- Zr₂Pd₉Ge (space group No. 123), niobium substitutional on zirconium, 1 out of 4: r²SCAN (remark: doubtful: the average over energy may be far from the value at the Fermi level itself, and can even change the other way) average DOS within approximately ±0.4 eV of the Fermi level 0.346 states/eV per atom
- HfZr₄MoN₆ (space group No. 156), lead substitutional on zirconium (site 1 of 4), 1 out of 16: PET-OMat-S (machine-learned potential) ΔE_sub 5.6 eV
- Bi₂Si₃O₉ (space group No. 176), zinc substitutional on bismuth, 1 out of 4: r²SCAN lattice parameter a 6.777 angstrom, cell length c 9.589 angstrom, mean distance between the dopant and its 3 nearest neighbours 1.911 angstrom, change in average atomic volume -1.143 %
- BeZn₂S₃ (010) (space group No. 44), 21.9 Å thick layer: LDA conduction band minimum below the vacuum level 3.5 eV
- Nb₃Te₂Se₄ (space group No. 1): r2SCAN+D3(BJ)-ATM volume per atom 24 Å³/atom
- V5Mo (space group C2/m), (110) surface, 11.0 Å film: HSE06 calculated bandgap energy 0.0 eV
- MgZrN2 (space group I41/amd), (110) surface, 4.7 Å film: r2SCAN+rVV10 conduction band minimum below the vacuum level 3.4 eV
- TaP (space group I41md), (100) surface, 9.9 Å film: HSE06 (remark: doubtful) vacuum work function 5.0 eV
- TiW2AgAl5 (space group Fmm2): r2SCAN+rVV10 average DOS within approximately ±0.2 eV of the Fermi level 0.694 states/eV per atom
- Ca₃MgIn (space group No. 63): mBEEF average DOS within approximately ±0.2 eV of the Fermi level 0.504 states/eV per atom
- CrAlF₆ (space group No. 163), neutral chromium-site vacancy, supercell size: 48 atoms, reference: pure elements: r²SCAN (remark: doubtful) E_form 13.9 eV
- CoCu₃ (112̄0) (space group No. 187), 7.5 Å thick layer: PBEsol average DOS within approximately ±0.2 eV of the Fermi level 0.705 states/eV per atom, largest single-site spin moment (m_max) 1.803 μ_B